Computed values

At the r²SCAN level, a Zn atom (bonded to 4 O; 3.37 Å from the defect) at interstitial H (charge +1; as a hydroxyl; nearest metals In at 2.5 Å, In at 2.6 Å, In at 2.7 Å, Zn at 2.9 Å and Ga at 3.2 Å) in reduced-density amorphous InGaZnO₄ (ρ = 4.75 g cm⁻³) (remark: not checked against measurements; a learned potential made the glass; without the cell's charged background, about 0.2 eV higher per unit of positive charge; with the core hole its sign may differ) shows a ΔE_B(Zn 1s, initial state) with respect to the pristine-film Zn average of 0.13 eV and an initial-state Zn 1s core-level binding energy shift relative to the same atom in the defect-free structure of 0.06 eV.
According to r²SCAN, a Zn atom (bonded to 4 O; 3.15 Å from the defect) at an O vacancy (charge 0; the missing O was bonded to 1 In and 3 Zn; nearest metals Zn at 1.6 Å, Zn at 1.8 Å, In at 1.9 Å, Zn at 3.1 Å and Zn at 3.2 Å) in amorphous In-Zn oxide (In:Zn = 1:3) (remark: not checked against measurements; a learned potential made the glass; it may ionize in a larger cell; with the core hole its sign may differ) has a ΔE_B(Zn 1s, initial state) with respect to the pristine-film Zn average of 0.21 eV and an initial-state Zn 1s core-level binding energy shift relative to the same atom in the defect-free structure of 0.19 eV.